We ran r2SCAN on Ti2FePd9 [P4/mmm] and found that its calculated VBM–CBM gap is 0.0 eV.